- tetragonal AlZr4Ge7 (I-4m2, no. 119): DFT (r2SCAN) theoretical band gap 0.00 eV
- Ca2CoRh2 (Immm): DFT (r2SCAN) theoretical band gap 0.00 eV